Calculated properties

## indium gallium oxide (amorphous, 1 In per 5 Ga), O atom (bonded to 1 In and 2 Ga at 1.97 to 2.10 Å), defect-free, quenched sample 4
LAK on r²SCAN geometries results
remark: such values missed their lab check; a learned potential made the glass
¹⁷O NMR quadrupolar coupling parameter C_Q: 4.62 MHz

## (0001)-oriented wurtzite Al0.67Sc0.33N between short-circuited titanium-terminated TiN(111) electrodes, 8 cation planes thick, ordered alloy with zigzag chains of the rarer cation, rock-salt TiN strained to fit the film, single domain, with 1/3 O added for each outermost cation at its top interface, polarized away from the top interface
r²SCAN+rVV10 results
remark: not checked against measurements; the electrode is strained by up to 5.6%; an interface reacted; carriers spilled into the film in r2SCAN+rVV10, so barriers and fields reflect a pinned band edge, not the interface
out-of-plane polarization at the film center normalized to the bulk value: 110 %

## single oxygen vacancy near the interface between (100)-oriented orthorhombic Hf0.5Zr0.5O2 and the amorphous Al2O3 beneath it, 1.3 Å into the amorphous Al2O3 from interface 1, total charge +1, reaction: H in the O vacancy → the vacancy + H on a nearby anion
r2SCAN results
remark: one path at one site in one model; the end is hardly a minimum; not checked against measurements
reverse activation energy: 0.03 eV
reaction energy, ΔE: 2.33 eV

## amorphous-phase In2O3, O atom (neighbours In at 2.11 Å (which has 5 O), In at 2.14 Å (6 O), In at 2.18 Å (5 O); 3.76 Å from the defect) at an O vacancy with one H 2.5 Å away (charge -1; as H on metal; the missing O was bonded to 3 In; the metals nearest to the vacant site are In at 1.7 Å, In at 2.0 Å, In at 2.5 Å, In at 3.3 Å and In at 4.0 Å)
LAK ΔSCF on r²SCAN geometries results
remark: not checked against measurements; a learned potential made the glass; it may ionize in a larger cell; metals trap two of the electrons, and in HSE06 such forms are almost never as stable as charge +1; without the cell's charged background, about 0.2 eV higher per unit of positive charge
O 1s XPS binding energy shift vs. the mean over O atoms in the defect-free film: -0.50 eV

## stibnite Sb2S3 in Pnma, vanadium-on-Sb substitution, on the 4c site with 5 S neighbours at a mean 2.70 Å
HSE06 results
dNN(V–S) at q = -1: 2.42 angstrom
magnitude of the V displacement from its lattice site for defect charge -1: 0.25 angstrom
dNN(V–S) at q = -3: 2.47 angstrom
magnitude of the V displacement from its lattice site for defect charge -3: 0.25 angstrom

## isolated Ir atom dissolved in bond-switching-generated amorphous SiO2 of standard density, charge -1, mean over cells' lowest sites
r2SCAN results
remark: this method missed its lab check; the glass is a bond-switching model
shortest interatomic distance from Ir: 1.98 angstrom

## interstitial C in the subsurface of Al-terminated θ-CuAl2(001), 1.4 C atoms/nm², most stable site 2.15 to 5 Å deep
rev-vdW-DF2 results
height of C relative to the top atomic plane of the clean surface: -3.58 angstrom
r(C–nearest Al): 1.98 angstrom
Bader charge of the carbon atom: -2.76 e

## beta-Si3N4, (V_N–Hf_Si) defect complex, on the N site with 3 Si neighbours at a mean 1.73 Å, net spin 0 μB at charge +1 and 1 μB at charge 0
r2SCAN results
configuration-coordinate difference ΔQ between the q = +1 and q = 0 equilibrium geometries: 2.05 amu^½ Å
maximum ionic displacement between the +1 and 0 charge states: 0.14 angstrom

## ordered Mg0.125Zn0.875Se in F-43m, Pb_Zn center, an ordered alloy, on the 4b site with 4 Se neighbours at a mean 2.47 Å, in the growth that favours it most, with chemical potentials relative to the elements of 0 eV for Pb and -0.36 eV for Zn
r²SCAN with HSE06 band edges results
remark: not checked against measurements
formation energy at the VBM for charge state +2: -0.04 eV
formation energy at the VBM for charge state +1: 0.31 eV
formation energy at the VBM for charge state 0: 1.29 eV
energy of defect formation with the Fermi level at the gap centre: 1.29 eV

## clean (111) surface of iridium, C atom (bonded to H and 2 C, and to Ir of the surface; C-C 1.48 to 1.51 Å, C-surface Ir 2.10 Å; one of 3 alike) of intact adsorbed RuCp2, coverage 0.98 per nm²
RPBE ΔSCF on r²SCAN+rVV10 geometries results
remark: not checked against measurements; partly dissociated, with a bond stretched by over 18%; at best metastable, as a reacted form is lower
C 1s CLS (reference: C bonded to H, 2 C and Ru in RuCp2 gas, adsorbate-free surface WF added): -0.95 eV

## empty Mo site on the Si-terminated C11b MoSi2(101) surface, ideal cut, lowest-energy termination
PBEsol + transition-state theory with r²SCAN vibrations results
remark: the same calculation in r2SCAN missed its lab check on pure metals' adatoms; its lowest form is Si vacancy plus Si on Mo's site; a lower path may exist; may depend on the cell's size; may not be converged with the cell's size; this ideal face wouldn't be stable in equilibrium
log10 D of the defect itself, not weighted by its concentration, in cm²/s at 300 °C along [010]: -24.2
log10 [δ_sD_s (cm³/s)] along [010], 100 °C, stoichiometric compound: -54.8
log10 [δ_sD_s (cm³/s)] along [010], 300 °C, stoichiometric compound: -38.6
log10 [δ_sD_s (cm³/s)] along [010], 400 °C, stoichiometric compound: -34.1

## hydrogen interstitial (H_i) in amorphous In-Zn oxide with In:Zn = 1:2, 156-atom sample no. 6, Fermi level at the conduction band minimum, against ½H2
DD-PBE0 results
remark: a learned potential made the glass; not checked against measurements; includes a lasting rearrangement of the glass
energy of formation at the most favourable site as a hydroxyl group with two neighbouring trapped electrons (charge -1): 0.31 eV